{"compound": "Zr2Ni2Ge", "space_group": "C2/c, monoclinic", "method": "r²SCAN", "4p orbital population per Ge atom (occupied states)": 3.2, "germanium 4p band centre (filled states only, Fermi level at zero) [eV]": -3.61}
{"compound": "K2Cu2HfSe4", "space_group": "C2/m, monoclinic", "method": "r²SCAN", "3p orbital population per K atom (occupied states)": 6.0, "centre of gravity of the occupied K 3p states with respect to the top of the valence band [eV]": -14.97, "3d orbital population per Cu atom (occupied states)": 9.8, "centre of gravity of the occupied Cu 3d states with respect to the top of the valence band [eV]": -2.39, "5d orbital population per Hf atom (occupied states)": 2.7, "4p orbital population per Se atom (occupied states)": 4.9}
{"compound": "CaInBi", "space_group": "Pnma, orthorhombic", "method": "r²SCAN+rVV10", "5s orbital population per In atom (occupied states)": 1.4, "indium 5s band centre (filled states only, Fermi level at zero) [eV]": -5.32, "5p orbital population per In atom (occupied states)": 2.0, "6s orbital population per Bi atom (occupied states)": 1.8, "bismuth 6s band centre (filled states only, Fermi level at zero) [eV]": -11.10, "6p orbital population per Bi atom (occupied states)": 4.1}
{"compound": "Sr6RhAu3", "space_group": "P21/c", "method": "r²SCAN", "4d orbital population per Rh atom (occupied states)": 9.2, "rhodium 4d band centre (filled states only, Fermi level at zero) [eV]": -1.68, "5d orbital population per Au atom (occupied states)": 9.9, "gold 5d band centre (filled states only, Fermi level at zero) [eV]": -4.59}
{"compound": "NH4FePO4·H2O", "space_group": "Pc", "method": "r²SCAN+U+rVV10", "3p orbital population per P atom (occupied states)": 1.1, "centre of gravity of the occupied P 3p states with respect to the top of the valence band [eV]": -6.63, "2p orbital population per O atom (occupied states)": 5.1, "centre of gravity of the occupied O 2p states with respect to the top of the valence band [eV]": -4.76}
{"compound": "Pb8O5(PO4)2", "space_group": "C2/m, monoclinic", "method": "r²SCAN+rVV10", "6s orbital population per Pb atom (occupied states)": 1.7, "centre of gravity of the occupied Pb 6s states with respect to the top of the valence band [eV]": -5.78, "6p orbital population per Pb atom (occupied states)": 1.1, "centre of gravity of the occupied Pb 6p states with respect to the top of the valence band [eV]": -2.96, "3p orbital population per P atom (occupied states)": 1.1, "centre of gravity of the occupied P 3p states with respect to the top of the valence band [eV]": -5.35}
{"compound": "MnCr2RuO8", "space_group": "Cmmm, orthorhombic", "method": "r²SCAN+U", "3d orbital population per Mn atom (occupied states)": 4.8, "manganese 3d band centre (filled states only, Fermi level at zero) [eV]": -4.75, "3d orbital population per Cr atom (occupied states)": 4.0, "chromium 3d band centre (filled states only, Fermi level at zero) [eV]": -3.04, "4d orbital population per Ru atom (occupied states)": 5.7, "ruthenium 4d band centre (filled states only, Fermi level at zero) [eV]": -4.04}
{"compound": "Ba2CuAu6Bi", "space_group": "C2/m, monoclinic", "method": "r²SCAN", "5p orbital population per Ba atom (occupied states)": 6.0, "barium 5p band centre (filled states only, Fermi level at zero) [eV]": -13.97, "3d orbital population per Cu atom (occupied states)": 9.8, "copper 3d band centre (filled states only, Fermi level at zero) [eV]": -2.51, "5d orbital population per Au atom (occupied states)": 9.8, "gold 5d band centre (filled states only, Fermi level at zero) [eV]": -4.44}
{"compound": "C6H2N3Cl3", "space_group": "P21, monoclinic", "method": "r²SCAN+rVV10", "2p orbital population per C atom (occupied states)": 2.6, "centre of gravity of the occupied C 2p states with respect to the top of the valence band [eV]": -5.46, "1s orbital population per H atom (occupied states)": 0.7, "centre of gravity of the occupied H 1s states with respect to the top of the valence band [eV]": -6.14, "2p orbital population per N atom (occupied states)": 3.0, "centre of gravity of the occupied N 2p states with respect to the top of the valence band [eV]": -5.67}
{"compound": "La2Pd4PtGe3", "space_group": "P-4m2", "method": "r²SCAN", "5d orbital population per La atom (occupied states)": 2.0, "lanthanum 5d band centre (filled states only, Fermi level at zero) [eV]": -2.65, "4f orbital population per La atom (occupied states)": 0.2, "lanthanum 4f band centre (filled states only, Fermi level at zero) [eV]": -2.02, "4d orbital population per Pd atom (occupied states)": 9.2, "palladium 4d band centre (filled states only, Fermi level at zero) [eV]": -3.53}
{"compound": "CoIr", "space_group": "P4/mmm, tetragonal", "method": "r²SCAN", "3d orbital population per Co atom (occupied states)": 7.6, "cobalt 3d band centre (filled states only, Fermi level at zero) [eV]": -2.94, "5d orbital population per Ir atom (occupied states)": 8.0, "iridium 5d band centre (filled states only, Fermi level at zero) [eV]": -3.58}
{"compound": "Na3Ni2SnO6", "space_group": "P-1, triclinic", "method": "r²SCAN+U", "2p orbital population per O atom (occupied states)": 5.1, "centre of gravity of the occupied O 2p states with respect to the top of the valence band [eV]": -2.73}